Relaxed structures from a DFT study of W on Hf's site near the interface of amorphous HfO2 on monolayer WSe2

They can include metastable forms and reference structures, such as a clean host or a free molecule. Learned potentials proposed many of the starting structures, and made any amorphous part.

A periodic cell (H8Hf49O104Se32W17, charge +1, net moment 1 μB), relaxed in r2SCAN+rVV10:
210
Lattice="13.1978 0 0 0 11.4296 0 0 0 20.1295" pbc="T T T"
Se 1.985 0.696 1.635
Se 5.292 0.729 1.61
Se 8.638 0.705 1.566
Se 11.927 0.71 1.617
Se 3.623 3.539 1.619
Se 0.358 3.557 1.604
Se 6.954 3.563 1.554
Se 10.297 3.556 1.569
Se 1.995 6.425 1.608
Se 5.267 6.422 1.579
Se 8.618 6.442 1.554
Se 11.927 6.418 1.582
Se 0.354 9.283 1.6
Se 3.618 9.309 1.616
Se 6.976 9.301 1.585
Se 10.281 9.29 1.591
W 8.628 2.618 3.216
W 6.96 5.479 3.207
W 10.267 5.468 3.226
W 5.296 8.346 3.228
W 8.623 8.34 3.237
W 6.98 11.209 3.242
W 1.987 2.599 3.294
W 5.312 2.635 3.26
W 11.909 2.614 3.276
W 0.348 5.465 3.268
W 3.637 5.462 3.259
W 1.997 8.331 3.273
W 11.909 8.318 3.262
W 0.354 11.171 3.301
W 3.652 11.194 3.289
W 10.267 11.189 3.264
Se 5.345 0.737 4.939
Se 8.619 0.732 4.913
Se 3.647 3.563 4.931
Se 7 3.588 4.868
Se 10.243 3.581 4.907
Se 1.991 6.424 4.925
Se 5.312 6.431 4.872
Se 8.606 6.42 4.875
Se 11.89 6.414 4.929
Se 3.662 9.276 4.929
Se 6.959 9.29 4.894
Se 10.257 9.278 4.929
Se 2.005 0.695 4.967
Se 11.899 0.71 4.952
Se 0.341 3.574 4.954
Se 0.347 9.257 4.951
H 5.636 6.959 7.231
O 5.521 3.435 7.34
H 2.765 5.183 7.273
H 8.422 7.109 7.308
H 0.399 0.218 7.571
O 3.452 5.741 7.661
O 0.972 1.986 7.786
O 10.97 2.525 7.776
O 0.185 10.718 7.758
O 8.365 7.738 8.045
O 5.858 6.6 8.104
O 3.835 8.869 8.098
Hf 5.957 1.691 8.156
O 4.053 0.868 8.309
O 13.141 4.978 8.432
O 1.05 7.71 8.42
O 7.96 1.305 8.485
Hf 12.713 3.085 8.593
Hf 5.014 4.686 8.78
Hf 2.925 7.327 8.938
O 11.908 8.598 8.864
O 10.676 6.341 9.035
Hf 2.417 1.775 9.107
O 6.035 11.089 9.062
Hf 9.932 2.011 9.291
O 3.289 3.635 9.273
Hf 10.028 8.215 9.338
Hf 0.509 9.584 9.282
Hf 4.117 10.34 9.352
Hf 12.75 6.617 9.485
O 8.792 3.733 9.637
Hf 6.973 7.472 9.635
O 2.115 11.213 9.71
O 9.881 11.233 9.675
O 5.849 2.876 9.778
Hf 7.832 11.191 9.933
O 8.197 9.179 9.981
O 11.805 1.356 10.125
O 0.898 2.916 10.217
O 6.473 5.54 10.238
O 3.989 6.028 10.248
O 11.351 3.655 10.308
O 2.454 8.892 10.316
O 5.416 8.689 10.375
O 1.528 6.182 10.521
Hf 9.98 5.145 10.659
O 8.786 6.975 10.737
Hf 2.346 4.406 10.973
O 0.017 8.12 11.028
O 13.072 10.664 10.978
O 8.354 1.387 11.128
Hf 7.357 3.28 11.076
O 3.045 1.707 11.176
O 10.573 8.972 11.212
O 11.682 6.09 11.338
Hf 11.151 11.172 11.3
O 4.26 10.742 11.431
Hf 12.663 2.706 11.781
O 7.049 10.383 11.782
Hf 1.732 11.217 11.841
Hf 5.222 6.018 11.949
Hf 1.801 7.852 12.011
O 8.934 4.277 12.16
Hf 8.615 8.75 12.219
O 3.824 4.562 12.347
O 6.616 7.793 12.332
O 6.305 1.911 12.403
O 0.948 4.181 12.396
W 5.293 9.349 12.361
Hf 4.394 1.273 12.536
O 6.429 4.456 12.505
O 3.882 7.845 12.479
O 11.227 1.353 12.568
Hf 11.859 7.647 12.642
O 0.73 1.288 12.735
O 9.459 10.687 12.792
O 1.442 9.555 12.982
Hf 7.655 0.512 13.149
O 11.861 3.73 13.345
O 0.579 7.061 13.423
O 9.948 7.827 13.395
O 2.955 0.164 13.468
O 5.584 11.172 13.511
O 8.642 2.221 13.798
O 11.962 9.444 13.787
Hf 7.861 4.153 13.987
O 3.682 2.455 14.052
O 8.058 6.142 14.088
O 5.198 6.19 14.058
Hf 10.615 2.4 14.223
Hf 0.189 5.064 14.158
O 11.617 6.19 14.198
O 8.019 9.088 14.235
O 5.092 8.963 14.341
Hf 4.209 4.344 14.486
O 2.618 5.609 14.512
Hf 1.854 1.523 14.56
Hf 10.131 9.937 14.8
O 0.698 3.121 14.883
Hf 6.767 7.584 14.87
O 10.584 0.532 15.05
O 6.188 3.798 15.043
O 7.563 0.182 15.124
Hf 9.846 6.445 15.126
Hf 3.572 7.325 15.111
O 9.662 4.238 15.152
Hf 0.332 9.374 15.158
O 1.136 11.27 15.505
O 2.256 8.72 15.629
Hf 5.573 10.818 15.556
O 10.283 8.254 15.961
O 11.501 2.597 16.119
O 0.039 5.154 16.174
O 5.279 7.287 16.275
O 11.936 10.137 16.277
O 7.961 6.965 16.362
O 2.273 2.103 16.544
O 4.184 4.031 16.558
O 0.015 7.849 16.569
O 5.988 1.166 16.712
O 6.575 9.584 16.696
O 3.96 11.112 16.808
O 8.081 2.891 16.859
O 3.035 6.58 16.909
O 9.48 10.633 16.854
Hf 11.394 0.578 17.02
Hf 8.188 0.799 17.043
Hf 0.224 3.223 16.957
Hf 6.148 3.381 17.056
O 10.156 5.847 17.114
Hf 10.079 3.734 17.267
Hf 1.886 0.158 17.472
O 0.033 1.178 17.649
Hf 1.786 7.98 17.722
Hf 12.441 6.19 17.816
Hf 10.619 9.017 17.83
O 9.91 1.648 17.895
O 6.471 5.173 17.913
O 11.887 4.162 18.145
Hf 4.781 6.486 18.056
Hf 3.183 3.157 18.155
Hf 8.152 6.458 18.219
O 1.424 9.887 18.246
Hf 5.009 0.527 18.473
O 1.38 3.749 18.462
O 8.807 8.431 18.619
Hf 6.962 9.457 18.634
O 7.27 0.096 18.664
O 5.195 2.615 18.689
O 3.072 1.147 18.844
O 0.872 6.617 18.796
O 11.432 7.587 18.8
O 11.332 10.73 18.786
O 8.964 4.603 18.911
O 6.436 7.493 18.859
O 3.649 8.032 18.861
O 3.645 5.049 19.093
H 4.102 8.871 19.142
O 5.166 10.12 19.229
H 2.749 5.408 19.253
H 12.147 10.685 19.304
H 8.421 4.044 19.483

A periodic cell (H8Hf49O104Se32W17, charge -1, net moment 1 μB), relaxed in r2SCAN+rVV10:
210
Lattice="13.1978 0 0 0 11.4296 0 0 0 20.1295" pbc="T T T"
Se 5.302 0.727 1.532
Se 8.611 6.433 1.55
Se 8.619 0.683 1.585
Se 11.923 0.699 1.606
Se 0.357 3.537 1.602
Se 3.625 3.515 1.626
Se 6.94 3.544 1.567
Se 10.29 3.54 1.571
Se 1.996 6.401 1.602
Se 5.265 6.414 1.575
Se 11.92 6.399 1.583
Se 0.344 9.262 1.596
Se 3.607 9.313 1.633
Se 6.97 9.297 1.596
Se 10.276 9.276 1.589
Se 1.995 0.663 1.652
W 8.626 2.603 3.22
W 6.956 5.482 3.208
W 10.255 5.454 3.226
W 5.286 8.33 3.229
W 8.629 8.324 3.239
W 1.98 2.579 3.293
W 5.305 2.552 3.265
W 11.905 2.595 3.275
W 0.349 5.447 3.265
W 3.641 5.452 3.258
W 1.972 8.302 3.269
W 11.901 8.301 3.26
W 0.325 11.143 3.298
W 3.736 11.225 3.288
W 6.909 11.229 3.252
W 10.28 11.171 3.264
Se 8.607 0.712 4.909
Se 3.643 3.542 4.924
Se 6.989 3.566 4.863
Se 10.239 3.565 4.906
Se 1.99 6.402 4.927
Se 5.308 6.422 4.876
Se 8.601 6.41 4.883
Se 11.884 6.395 4.926
Se 0.339 9.236 4.95
Se 3.651 9.274 4.919
Se 6.951 9.28 4.892
Se 10.254 9.264 4.933
Se 2.012 0.664 4.952
Se 5.374 0.744 5.042
Se 11.897 0.7 4.962
Se 0.338 3.556 4.952
H 5.627 6.975 7.221
O 5.518 3.474 7.334
H 2.748 5.258 7.282
H 8.418 7.149 7.288
H 0.399 0.221 7.575
O 3.444 5.798 7.678
O 0.964 2.002 7.789
O 10.965 2.53 7.791
O 0.164 10.726 7.761
O 8.366 7.762 8.039
Hf 5.973 1.706 8.102
O 5.852 6.624 8.097
O 3.798 8.911 8.121
O 4.06 0.91 8.317
O 13.135 4.995 8.435
O 7.968 1.335 8.49
O 1.06 7.721 8.452
Hf 12.708 3.103 8.594
Hf 5.009 4.707 8.779
O 11.906 8.61 8.866
O 10.684 6.355 9.046
Hf 2.938 7.362 8.985
O 6.046 11.102 9.029
Hf 2.413 1.808 9.11
O 3.272 3.675 9.249
Hf 9.933 2.03 9.318
Hf 10.023 8.225 9.339
Hf 0.502 9.598 9.29
Hf 4.121 10.401 9.349
Hf 12.753 6.629 9.502
O 8.795 3.765 9.629
Hf 6.966 7.482 9.631
O 2.106 11.249 9.687
O 9.88 11.245 9.692
O 5.847 2.896 9.755
Hf 7.83 11.214 9.935
O 8.188 9.191 9.987
O 11.811 1.355 10.14
O 0.887 2.943 10.212
O 6.471 5.551 10.227
O 11.34 3.647 10.312
O 3.991 6.035 10.263
O 5.402 8.668 10.37
O 2.423 8.933 10.37
O 1.534 6.191 10.554
Hf 9.98 5.153 10.67
O 8.785 6.979 10.72
Hf 2.371 4.403 10.99
O 13.19 8.117 11.04
O 13.081 10.663 10.982
O 8.356 1.427 11.12
Hf 7.336 3.321 11.052
O 3.045 1.805 11.171
O 10.564 8.976 11.212
O 11.692 6.073 11.347
Hf 11.16 11.168 11.313
O 4.196 10.828 11.39
Hf 12.681 2.694 11.785
O 7.06 10.453 11.77
Hf 1.784 11.177 11.834
Hf 5.223 6.065 11.971
Hf 1.793 7.846 12.041
O 8.947 4.273 12.163
Hf 8.595 8.751 12.218
W 5.313 9.381 12.334
O 6.307 1.964 12.403
O 0.96 4.181 12.404
O 3.848 4.554 12.355
O 6.641 7.729 12.382
Hf 4.398 1.29 12.517
O 6.453 4.498 12.495
O 11.243 1.346 12.582
Hf 11.843 7.644 12.643
O 3.812 7.755 12.56
O 0.753 1.275 12.709
O 9.46 10.692 12.8
O 1.41 9.561 13.011
Hf 7.644 0.541 13.145
O 11.869 3.728 13.34
O 9.921 7.766 13.353
O 2.962 0.171 13.461
O 0.556 7.083 13.454
O 5.589 11.24 13.53
O 8.661 2.219 13.811
O 11.928 9.441 13.783
Hf 7.852 4.136 13.977
O 3.666 2.456 14.051
O 8.063 6.106 14.12
O 5.209 6.16 14.09
Hf 10.628 2.404 14.23
Hf 0.198 5.066 14.159
O 11.616 6.177 14.206
O 8.047 9.083 14.242
O 5.147 8.962 14.385
Hf 1.85 1.514 14.541
Hf 4.186 4.345 14.487
O 2.606 5.615 14.503
Hf 10.103 9.955 14.8
O 0.693 3.112 14.877
Hf 6.77 7.581 14.853
O 6.176 3.756 15.024
O 7.594 0.165 15.12
O 10.594 0.534 15.057
Hf 9.844 6.433 15.126
Hf 3.603 7.355 15.062
Hf 0.331 9.364 15.132
O 9.672 4.224 15.161
Hf 5.578 10.791 15.542
O 1.136 11.264 15.493
O 2.256 8.719 15.611
O 10.286 8.254 15.94
O 11.511 2.59 16.126
O 0.052 5.141 16.174
O 5.292 7.299 16.272
O 11.946 10.132 16.276
O 7.971 6.977 16.364
O 2.268 2.099 16.539
O 4.181 4.027 16.559
O 0.017 7.836 16.55
O 6.002 1.157 16.712
O 6.611 9.605 16.72
O 3.966 11.103 16.795
O 8.084 2.881 16.858
O 3.052 6.583 16.875
O 9.491 10.629 16.859
Hf 11.401 0.567 17.023
Hf 8.186 0.787 17.043
Hf 0.233 3.207 16.954
Hf 6.147 3.367 17.039
O 10.162 5.843 17.117
Hf 10.081 3.727 17.267
Hf 1.904 0.142 17.454
O 0.041 1.164 17.647
Hf 1.798 7.967 17.689
Hf 12.451 6.18 17.809
Hf 10.627 9.004 17.813
O 9.914 1.642 17.893
O 6.473 5.165 17.888
Hf 4.782 6.479 18.034
O 11.892 4.155 18.143
Hf 3.186 3.147 18.154
Hf 8.15 6.455 18.212
O 1.439 9.873 18.228
Hf 5.023 0.519 18.474
O 1.381 3.736 18.463
O 8.819 8.422 18.618
O 7.278 0.095 18.676
O 5.196 2.612 18.676
Hf 6.97 9.453 18.652
O 3.08 1.134 18.831
O 0.889 6.604 18.773
O 11.454 7.587 18.791
O 3.647 8.016 18.85
O 11.331 10.714 18.784
O 8.961 4.595 18.906
O 6.438 7.484 18.851
O 3.649 5.042 19.08
H 4.097 8.852 19.144
O 5.163 10.103 19.212
H 2.76 5.405 19.264
H 12.137 10.67 19.315
H 8.419 4.04 19.483

A periodic cell (H8Hf49O104Se32W17), relaxed in r2SCAN+rVV10:
210
Lattice="13.1978 0 0 0 11.4296 0 0 0 20.1295" pbc="T T T"
Se 6.945 3.564 1.547
Se 8.612 6.445 1.549
Se 1.979 0.699 1.624
Se 5.286 0.728 1.604
Se 8.63 0.707 1.56
Se 11.918 0.713 1.607
Se 3.617 3.542 1.607
Se 0.35 3.559 1.592
Se 10.29 3.557 1.561
Se 1.988 6.428 1.595
Se 5.262 6.427 1.569
Se 11.919 6.421 1.573
Se 0.347 9.286 1.591
Se 3.614 9.311 1.606
Se 6.97 9.302 1.579
Se 10.272 9.293 1.583
W 8.62 2.62 3.21
W 3.629 5.464 3.248
W 6.952 5.48 3.199
W 10.262 5.468 3.218
W 5.29 8.349 3.221
W 8.616 8.343 3.232
W 6.973 11.209 3.236
W 1.981 2.602 3.283
W 5.304 2.637 3.252
W 11.902 2.616 3.268
W 0.341 5.468 3.256
W 1.991 8.333 3.264
W 11.902 8.321 3.253
W 0.345 11.175 3.291
W 3.644 11.194 3.281
W 10.26 11.192 3.257
Se 5.335 0.738 4.93
Se 8.612 0.734 4.907
Se 11.893 0.713 4.946
Se 0.335 3.578 4.942
Se 3.638 3.567 4.922
Se 6.991 3.59 4.862
Se 10.237 3.582 4.901
Se 1.983 6.424 4.915
Se 5.302 6.432 4.86
Se 8.6 6.42 4.865
Se 11.884 6.416 4.92
Se 0.341 9.261 4.942
Se 3.654 9.277 4.926
Se 6.952 9.291 4.89
Se 10.252 9.281 4.922
Se 1.996 0.699 4.958
H 5.638 6.906 7.188
O 5.501 3.437 7.329
H 2.72 5.281 7.315
H 8.513 7.116 7.256
H 0.37 0.235 7.581
O 3.437 5.82 7.675
O 0.158 10.729 7.736
O 0.916 2.02 7.777
O 10.936 2.539 7.798
O 5.909 6.529 8.038
O 8.412 7.746 7.986
Hf 5.943 1.701 8.15
O 3.933 8.869 8.234
O 4.009 0.914 8.287
O 13.131 5.011 8.434
O 7.937 1.315 8.467
O 1.056 7.752 8.454
Hf 12.67 3.129 8.606
Hf 4.99 4.693 8.779
O 11.889 8.632 8.853
Hf 2.924 7.363 9.019
O 6.003 11.075 9.018
Hf 2.363 1.837 9.099
O 10.69 6.374 9.06
O 3.244 3.682 9.25
Hf 9.893 2.015 9.323
Hf 10.014 8.248 9.342
Hf 0.468 9.616 9.29
Hf 4.048 10.478 9.352
Hf 12.741 6.647 9.507
O 8.791 3.767 9.634
Hf 7.023 7.379 9.567
O 9.851 11.205 9.695
O 2.058 11.27 9.669
O 5.805 2.855 9.772
Hf 7.801 11.185 9.922
O 8.133 9.15 9.955
O 11.748 1.35 10.164
O 0.872 2.937 10.215
O 6.477 5.468 10.198
O 4.001 6.034 10.241
O 11.347 3.653 10.313
O 2.41 8.973 10.38
O 1.543 6.226 10.554
O 5.515 8.396 10.628
Hf 9.991 5.149 10.684
O 8.751 6.937 10.674
Hf 2.37 4.438 10.998
O 13.156 8.128 11.039
O 13.052 10.678 10.985
O 8.343 1.426 11.093
O 3.048 1.732 11.146
Hf 7.306 3.382 11.052
O 10.524 8.962 11.221
O 11.708 6.059 11.35
Hf 11.126 11.164 11.335
O 4.314 10.783 11.354
O 7.049 10.458 11.74
Hf 12.666 2.697 11.796
Hf 1.754 11.203 11.826
Hf 5.22 6.161 11.989
Hf 1.755 7.888 12.054
O 8.94 4.278 12.166
Hf 8.557 8.741 12.246
O 3.861 4.568 12.336
O 6.318 2.01 12.415
O 0.96 4.189 12.398
W 5.376 9.309 12.381
Hf 4.426 1.259 12.483
O 6.456 4.553 12.511
O 11.267 1.329 12.625
O 6.735 7.649 12.598
O 3.731 7.66 12.614
O 0.762 1.29 12.714
Hf 11.809 7.629 12.657
O 9.452 10.698 12.822
O 1.361 9.595 13.025
Hf 7.66 0.565 13.12
O 11.877 3.734 13.347
O 9.866 7.63 13.285
O 2.979 0.147 13.427
O 0.553 7.099 13.472
O 5.636 11.256 13.531
O 8.687 2.215 13.803
O 11.872 9.423 13.79
O 3.683 2.427 14.02
Hf 7.844 4.114 13.979
O 5.184 6.147 14.12
Hf 0.225 5.069 14.172
O 8.037 6.054 14.234
O 11.634 6.178 14.233
Hf 10.643 2.414 14.257
O 5.097 8.998 14.309
O 8.111 9.082 14.297
Hf 1.873 1.508 14.533
Hf 4.199 4.322 14.45
O 2.577 5.553 14.52
Hf 10.07 9.992 14.836
O 0.703 3.099 14.878
Hf 6.782 7.59 14.873
O 6.171 3.703 15.013
Hf 3.561 7.307 15.046
O 7.634 0.167 15.113
O 10.544 0.561 15.123
Hf 9.85 6.419 15.136
Hf 0.313 9.366 15.118
O 9.697 4.205 15.171
Hf 5.601 10.841 15.528
O 1.15 11.26 15.49
O 2.234 8.699 15.603
O 10.302 8.254 15.926
O 11.535 2.587 16.154
O 0.071 5.14 16.189
O 5.261 7.344 16.253
O 11.948 10.155 16.271
O 7.982 7.032 16.4
O 2.285 2.098 16.534
O 4.197 4.028 16.55
O 13.193 7.855 16.575
O 6.02 1.16 16.694
O 6.601 9.593 16.669
O 3.981 11.114 16.784
O 8.1 2.89 16.862
O 3.038 6.568 16.878
O 9.488 10.611 16.912
Hf 8.214 0.802 17.031
Hf 0.252 3.209 16.956
Hf 6.158 3.376 17.032
Hf 11.417 0.57 17.061
O 10.158 5.841 17.133
Hf 10.097 3.728 17.28
Hf 1.908 0.144 17.45
O 0.063 1.163 17.667
Hf 1.798 7.975 17.683
Hf 12.461 6.179 17.822
Hf 10.651 8.985 17.803
O 9.926 1.644 17.925
O 6.483 5.179 17.869
Hf 4.788 6.49 18.009
Hf 3.206 3.149 18.14
O 11.908 4.16 18.16
Hf 8.165 6.46 18.22
O 1.453 9.88 18.245
Hf 5.03 0.513 18.448
O 1.404 3.729 18.472
O 8.836 8.427 18.642
Hf 6.994 9.452 18.592
O 7.282 0.096 18.651
O 5.217 2.602 18.673
O 3.096 1.132 18.83
O 0.898 6.614 18.785
O 6.442 7.495 18.847
O 11.443 7.565 18.816
O 3.657 8.024 18.839
O 11.389 10.681 18.799
O 8.963 4.589 18.92
O 3.669 5.048 19.075
H 4.118 8.86 19.115
H 2.772 5.406 19.228
O 5.194 10.11 19.213
H 12.243 10.59 19.244
H 8.396 4.02 19.459

A periodic cell (H8Hf49O104Se32W17, charge +2), relaxed in r2SCAN+rVV10:
210
Lattice="13.1978 0 0 0 11.4296 0 0 0 20.1295" pbc="T T T"
Se 1.983 0.71 1.635
Se 5.292 0.744 1.607
Se 8.64 0.721 1.565
Se 11.928 0.724 1.618
Se 0.358 3.571 1.605
Se 3.621 3.552 1.621
Se 6.954 3.577 1.553
Se 10.298 3.569 1.57
Se 1.994 6.437 1.611
Se 5.266 6.436 1.578
Se 11.928 6.43 1.583
Se 8.619 6.455 1.551
Se 0.354 9.296 1.599
Se 3.616 9.323 1.617
Se 6.977 9.315 1.583
Se 10.282 9.304 1.589
W 8.628 2.632 3.216
W 6.96 5.493 3.204
W 10.267 5.482 3.225
W 5.296 8.361 3.225
W 8.624 8.354 3.234
W 6.982 11.224 3.238
W 1.985 2.612 3.295
W 5.314 2.649 3.258
W 11.909 2.627 3.276
W 0.347 5.477 3.27
W 3.637 5.475 3.26
W 1.996 8.345 3.273
W 11.91 8.331 3.261
W 0.354 11.183 3.3
W 3.653 11.208 3.287
W 10.266 11.203 3.263
Se 5.348 0.75 4.937
Se 8.619 0.745 4.911
Se 3.646 3.575 4.928
Se 7 3.604 4.867
Se 10.242 3.595 4.906
Se 1.991 6.438 4.925
Se 5.313 6.448 4.87
Se 8.606 6.436 4.873
Se 11.888 6.428 4.93
Se 3.663 9.291 4.926
Se 6.96 9.304 4.89
Se 10.256 9.291 4.927
Se 2.006 0.707 4.965
Se 11.899 0.722 4.95
Se 0.339 3.586 4.955
Se 0.347 9.27 4.95
H 2.843 5.154 7.157
H 5.687 6.892 7.205
O 5.507 3.401 7.342
H 8.423 7.164 7.283
H 0.405 0.215 7.542
O 3.472 5.695 7.652
O 0.988 1.974 7.782
O 10.982 2.52 7.766
O 0.192 10.721 7.753
O 8.367 7.77 8.04
Hf 5.944 1.659 8.15
O 5.901 6.553 8.09
O 3.857 8.831 8.069
O 4.045 0.823 8.276
O 13.141 4.964 8.44
O 1.032 7.702 8.391
O 7.956 1.255 8.474
Hf 12.726 3.068 8.587
Hf 5.027 4.659 8.779
Hf 2.906 7.289 8.886
O 11.903 8.601 8.863
O 10.664 6.342 9.029
Hf 2.431 1.747 9.094
O 6.001 11.111 9.17
Hf 9.941 1.998 9.268
O 3.308 3.598 9.303
Hf 10.029 8.221 9.335
Hf 0.509 9.579 9.263
Hf 4.099 10.281 9.336
Hf 12.741 6.611 9.467
O 8.792 3.702 9.64
Hf 6.979 7.464 9.619
O 2.119 11.18 9.713
O 9.891 11.224 9.664
O 5.866 2.858 9.772
Hf 7.841 11.192 9.934
O 8.198 9.182 10.005
O 11.807 1.356 10.114
O 0.915 2.887 10.223
O 6.478 5.532 10.25
O 3.988 6.029 10.228
O 11.357 3.656 10.303
O 2.469 8.854 10.264
O 5.438 8.684 10.354
O 1.522 6.179 10.487
Hf 9.978 5.136 10.645
O 8.781 6.972 10.739
Hf 2.328 4.413 10.954
O 0.028 8.12 11.017
O 13.067 10.663 10.969
O 8.344 1.358 11.138
Hf 7.355 3.26 11.082
O 3.076 1.604 11.168
O 10.581 8.967 11.217
O 11.673 6.097 11.329
Hf 11.151 11.173 11.291
O 4.225 10.568 11.481
Hf 12.656 2.711 11.775
O 7.009 10.316 11.835
Hf 1.706 11.234 11.842
Hf 5.221 6 11.93
Hf 1.803 7.857 11.976
O 8.918 4.285 12.152
Hf 8.638 8.724 12.222
O 3.8 4.58 12.341
O 6.591 7.803 12.337
O 6.3 1.882 12.405
O 0.942 4.18 12.386
O 3.94 7.935 12.401
W 5.324 9.353 12.384
O 6.403 4.431 12.513
Hf 4.382 1.27 12.578
O 11.216 1.357 12.556
Hf 11.876 7.642 12.64
O 0.719 1.295 12.744
O 9.438 10.679 12.778
O 1.463 9.548 12.952
Hf 7.67 0.515 13.168
O 11.857 3.732 13.343
O 0.603 7.039 13.39
O 9.968 7.836 13.41
O 2.946 0.162 13.479
O 5.569 11.158 13.516
O 8.638 2.223 13.791
O 11.981 9.437 13.796
O 3.68 2.466 14.046
Hf 7.867 4.163 13.986
O 5.171 6.217 14.037
O 8.061 6.156 14.074
Hf 10.618 2.4 14.223
Hf 0.193 5.059 14.159
O 11.629 6.197 14.198
O 8.01 9.073 14.232
O 5.133 8.97 14.297
Hf 4.224 4.349 14.483
O 2.613 5.595 14.53
Hf 1.843 1.523 14.576
Hf 10.145 9.928 14.806
O 0.69 3.119 14.886
Hf 6.772 7.567 14.89
O 10.593 0.527 15.036
O 7.551 0.194 15.132
O 6.198 3.83 15.053
O 9.658 4.242 15.144
Hf 9.856 6.445 15.133
Hf 3.541 7.295 15.158
Hf 0.33 9.377 15.183
O 1.13 11.274 15.518
O 2.263 8.725 15.634
Hf 5.569 10.843 15.591
O 10.279 8.255 15.973
O 11.494 2.599 16.117
O 0.033 5.159 16.175
O 5.268 7.285 16.28
O 11.93 10.136 16.284
O 7.963 6.944 16.37
O 2.275 2.107 16.546
O 4.187 4.034 16.551
O 0.022 7.85 16.575
O 5.984 1.17 16.727
O 6.557 9.585 16.703
O 9.476 10.64 16.841
O 3.956 11.121 16.826
O 8.079 2.894 16.856
O 3.019 6.572 16.937
Hf 11.392 0.583 17.019
Hf 0.219 3.231 16.964
Hf 8.19 0.804 17.06
Hf 6.152 3.397 17.07
O 10.17 5.844 17.109
Hf 10.077 3.737 17.271
Hf 1.88 0.171 17.491
O 0.028 1.188 17.652
Hf 12.435 6.186 17.825
Hf 1.774 7.989 17.755
Hf 10.611 9.026 17.846
O 9.909 1.652 17.896
O 6.468 5.183 17.928
O 11.885 4.157 18.15
Hf 4.783 6.495 18.08
Hf 3.183 3.171 18.157
Hf 8.153 6.464 18.241
O 1.408 9.897 18.249
Hf 5.004 0.543 18.502
O 1.382 3.769 18.455
O 8.798 8.44 18.617
O 7.269 0.101 18.674
O 5.195 2.631 18.693
Hf 6.954 9.467 18.654
O 0.859 6.629 18.816
O 11.419 7.585 18.797
O 11.312 10.746 18.784
O 3.068 1.165 18.854
O 8.966 4.609 18.91
O 6.435 7.5 18.867
O 3.649 8.047 18.861
O 3.653 5.054 19.101
H 4.098 8.885 19.153
O 5.157 10.128 19.233
H 2.761 5.411 19.286
H 12.087 10.736 19.36
H 8.441 4.056 19.506
